Calculated properties

Ge(001) with an overlayer of HfO2, O atom (bonded to 1 Ge at 1.77 Å and 2 Hf at 2.24 to 2.40 Å; 3.7 Å from the defect's centre; 0.8 Å into the amorphous HfO2 from the interface) at a Ge dangling bond (backed by three Ge) with added F (charge 0; at the interface) in a stack by PBEsol ΔSCF on HSE06 geometries (remark: atoms' shifts narrowly missed their lab check; one small model of the interface) => core-level O 1s binding-energy shift (relative to the same atom without the defect) -0.09 eV, initial-state part of the O 1s shift (relative to the same atom without the defect) -0.08 eV, final-state (screening) part of the O 1s shift (relative to the same atom without the defect) -0.01 eV
the gas-phase reaction Ru(dmbd)(CO)2 + SiH3NHSiH3 → RuH(N(SiH3)2)(dmbd)(CO)2, second reactant: a molecular model of an imide bridge; surface modeled: silicon nitride; dmbd: 2,3-dimethylbutadiene by ωB97X-D3(BJ) (remark: the new group bends back onto the metal, which a surface may not allow; an atom bridges the metal and another atom in the product) => zero-point contribution to the reaction enthalpy 2.8 kJ/mol